{"formula": "corundum (Al2O3)", "case": "Zr-for-Al substitution, spin state with total moment 0 μB for defect charge +1 and 1 μB for defect charge 0", "xc": "DD-r²SCAN", "mass-weighted displacement ΔQ between the charge states (+1/0) [amu^½ Å]": 1.14, "largest displacement of an atom between the charge states (+1/0) [Å]": 0.10}
{"formula": "4H-SiC", "case": "N-for-C substitution next to a missing C atom, at the h site of C and the k site of C, spin moment 1 μB in charge state 0 and 0 μB in charge state -1", "xc": "hybrid DFT (HSE06)", "mass-weighted displacement ΔQ between the charge states (0/-1) [amu^½ Å]": 1.21, "largest displacement of an atom between the charge states (0/-1) [Å]": 0.17}
{"formula": "V_In near the Al2O3/In-terminated InP(001) interface", "case": "site 0.2 Å inside InP from interface 1, where the upper (001) face of InP, terminated by cations, meets Al2O3, with 3 O and 2 P nearest neighbours", "xc": "hybrid DFT (HSE06)", "remark": "one site in one model; one charge is only metastable; the defect moves or rebonds away from this site; includes a wider rearrangement of the stack; this method missed its lab check; includes rebonding", "mass-weighted displacement ΔQ between the charge states (+3/+2) [amu^½ Å]": 20.4}
{"formula": "HfZrO4", "sg": "Pc", "case": "Al on Zr's site next to interstitial H, net spin 1 μB at charge -1 and 0 μB at charge -2, in a metastable form at charge -1", "xc": "DD-r²SCAN", "remark": "one charge is never the lowest (negative U)", "mass-weighted displacement ΔQ between the charge states (-1/-2) [amu^½ Å]": 4.98, "largest displacement of an atom between the charge states (-1/-2) [Å]": 0.54}
{"formula": "C-type Y2O3", "case": "N-for-O substitution, total magnetization (μB): 1 for q = +4, 2 for q = +3, metastable minimum for q = +3", "xc": "DD-r²SCAN", "remark": "it has rearranged away from the named sites; one charge is never the lowest (negative U)", "mass-weighted displacement ΔQ between the charge states (+4/+3) [amu^½ Å]": 2.79, "largest displacement of an atom between the charge states (+4/+3) [Å]": 0.16}
{"formula": "wurtzite GaN", "sg": "P63mc", "case": "F on N's site next to S on N's site, net spin 1 μB at charge +2 and 0 μB at charge +1", "xc": "hybrid DFT (HSE06)", "remark": "one charge is never the lowest (negative U); the pair isn't bound at some charges", "mass-weighted displacement ΔQ between the charge states (+2/+1) [amu^½ Å]": 3.58, "largest displacement of an atom between the charge states (+2/+1) [Å]": 0.46}
{"formula": "cubic diamond (C)", "case": "substitutional N, spin state with total moment 0 μB for defect charge +1 and 1 μB for defect charge 0", "xc": "hybrid DFT (HSE06)", "mass-weighted displacement ΔQ between the charge states (+1/0) [amu^½ Å]": 1.43, "largest displacement of an atom between the charge states (+1/0) [Å]": 0.25}
{"formula": "cubic In2O3", "case": "Se-for-O substitution, spin state with total moment 0 μB for defect charge +4 and 1 μB for defect charge +3", "xc": "HISS", "remark": "it has rearranged away from the named sites; one charge is never the lowest (negative U)", "mass-weighted displacement ΔQ between the charge states (+4/+3) [amu^½ Å]": 5.76, "largest displacement of an atom between the charge states (+4/+3) [Å]": 0.41}
{"formula": "zinc-blende GaAs", "case": "O-for-As substitution next to a H interstitial, spin state with total moment 0 μB for defect charge +2 and 1 μB for defect charge +1", "xc": "hybrid DFT (HSE06)", "remark": "one charge is never the lowest (negative U)", "mass-weighted displacement ΔQ between the charge states (+2/+1) [amu^½ Å]": 4.53, "largest displacement of an atom between the charge states (+2/+1) [Å]": 0.89}
{"formula": "2H-AlN", "case": "Os-for-Al substitution, spin state with total moment 1 μB for defect charge +2 and 0 μB for defect charge +1", "xc": "DFT (r2SCAN)", "mass-weighted displacement ΔQ between the charge states (+2/+1) [amu^½ Å]": 1.47, "largest displacement of an atom between the charge states (+2/+1) [Å]": 0.09}
{"formula": "monoclinic HfO2", "sg": "P21/c", "case": "N on O's site next to N on O's site, on the O site with 4 Hf neighbours at a mean 2.20 Å and the O site with 4 Hf neighbours at a mean 2.20 Å, net spin 1 μB at charge -1 and 0 μB at charge -2, in a metastable form at charge -2", "xc": "DFT (r2SCAN)", "remark": "one charge is never the lowest (negative U); the pair isn't bound at some charges", "mass-weighted displacement ΔQ between the charge states (-1/-2) [amu^½ Å]": 2.67, "largest displacement of an atom between the charge states (-1/-2) [Å]": 0.11}
{"formula": "β-Si3N4", "sg": "P6_3/m, No. 176", "case": "Hf-for-Si substitution next to a Mg-for-Si substitution, total magnetization (μB): 1 for q = +1, 0 for q = 0, metastable minimum for q = 0", "xc": "HISS", "mass-weighted displacement ΔQ between the charge states (+1/0) [amu^½ Å]": 1.27, "largest displacement of an atom between the charge states (+1/0) [Å]": 0.14}